Computed values

We ran harmonic transition-state theory on RPBE//rev-vdW-DF2 on the reaction NH3* + I* → NH2* + HI* on Mo(321) and found that its common logarithm of the rate constant of the forward reaction in s⁻¹ per site, at 200 °C and unit coverages is -1.9, its common logarithm of the rate constant of the forward reaction in s⁻¹ per site, at 300 °C and unit coverages is 0.6, its common logarithm of the rate constant of the forward reaction in s⁻¹ per site, at 400 °C and unit coverages is 2.3 and its log10 of the reverse reaction rate per site in s⁻¹ at unit coverages and 300 °C is 10.6. When the decomposition of adsorbed RhF to Rh and F adatoms on Rh(111) precovered with 6.0 × 10¹⁴ N atoms/cm² (1.01 nm² cell) is calculated with harmonic transition-state theory on optB88-vdW//rev-vdW-DF2 (remark: the same calculation in rev-vdW-DF2 missed its lab check on clean surfaces' barriers; the layer has a lower arrangement that the search missed), the log10 of the forward rate constant in s⁻¹ at 200 °C is 4.3, the log10 of the forward rate constant in s⁻¹ at 300 °C is 5.7, the log10 of the forward rate constant in s⁻¹ at 400 °C is 6.7 and the log10 of the reverse reaction rate per site in s⁻¹ at unit coverages and 300 °C is 9.2. We ran harmonic transition-state theory on r2SCAN+rVV10//rev-vdW-DF2 on the reaction CH2NC(CH3)NC* + O* → CHNC(CH3)NC* + OH* on Ru(10-15) (remark: the same calculation in rev-vdW-DF2 missed its lab check on barriers) and found that its common logarithm of the rate constant of the forward reaction in s⁻¹ per site, at 200 °C and unit coverages is -4.2, its common logarithm of the rate constant of the forward reaction in s⁻¹ per site, at 300 °C and unit coverages is -1.2, its common logarithm of the rate constant of the forward reaction in s⁻¹ per site, at 400 °C and unit coverages is 1.0 and its log10 of the reverse reaction rate per site in s⁻¹ at unit coverages and 300 °C is 0.0. When the cyclo[BBB](ad) → BBB(ad) isomerization at the Ir(211) surface is calculated with harmonic transition-state theory on rev-vdW-DF2 (remark: this method missed its lab check on barriers; no saddle, as the path falls straight to the products), the log10 of the forward rate constant in s⁻¹ at 200 °C is 12.9, the log10 of the forward rate constant in s⁻¹ at 300 °C is 12.9, the log10 of the forward rate constant in s⁻¹ at 400 °C is 12.8 and the log10(k_−1/s⁻¹), reverse step, T = 300 °C is 6.9. When SiCl2F* → SiCl2* + F* on the Mo/Si-terminated (110) surface of tetragonal MoSi2 is calculated with harmonic transition-state theory on optB88-vdW//rev-vdW-DF2 (remark: the same calculation in rev-vdW-DF2 missed its lab check on barriers; no saddle was found on the path), the log10 of the forward rate constant in s⁻¹ at 200 °C is 6.5, the log10 of the forward rate constant in s⁻¹ at 300 °C is 7.8, the log10 of the forward rate constant in s⁻¹ at 400 °C is 8.7 and the log10 of the reverse reaction rate per site in s⁻¹ at unit coverages and 300 °C is 12.8. We ran harmonic transition-state theory on rev-vdW-DF2 on SiF3N(CH3)2(a) → N(CH3)2(a) + SiF3(a), CoSi(100), Co/Si termination (remark: this method missed its lab check on barriers; the saddle is mainly another motion than the bond's breaking) and found that its log10 of the forward rate constant in s⁻¹ at 200 °C is 6.9, its log10 of the forward rate constant in s⁻¹ at 300 °C is 7.8, its log10 of the forward rate constant in s⁻¹ at 400 °C is 8.5 and its base-10 logarithm of the reactive sticking coefficient at 300 °C is -3.1.